Calculated properties

compound & space group & theory & result \\
\hline
Sr$_{3}$Ga$_{2}$TaO$_{9}$ & P$\bar{3}$m1 & r2SCAN meta-GGA & average Bader charge of Sr 1.64 e; average Bader charge of Ga 2.03 e; average Bader charge of Ta 2.98 e; average Bader charge of O -1.33 e \\
Tl$_{2}$Ga$_{2}$Sb$_{2}$O$_{7}$ & P$\bar{3}$m1 & r2SCAN meta-GGA & principal component of the electric field gradient at the antimony site -33.8 ×10²¹ V/m²; electric field gradient asymmetry η at the antimony nucleus 0.00; Sb quadrupolar coupling constant C$_{Q}$ (absolute value) 444 MHz; Sb NQR frequency ν$_{NQR}$ (highest line) 133 MHz \\